First-principles data

formula, space group, system, method, result
TaRuCoGa, F-43m, (111) in-plane biaxial strain of -1%, OFR2, density of states N(E) averaged over approximately E_F ± 0.2 eV 0.370 states/eV per atom; mean carrier speed at the Fermi energy 3.327 10⁵ m/s; degree of spin polarisation around E_F 98.64 %; maximum local spin moment 0.912 μB; energy relative to the unstrained structure 4.211 meV/atom; ⟨σ_∥⟩ (tension positive) -4.431 GPa
Nb4Ga3, P6/mmm, +1% uniaxial strain along [1-100], PET-OMAD-S (machine-learned potential), energy relative to the unstrained structure 0.853 meV/atom; axial stress under uniaxial loading (tensile positive) 1.709 GPa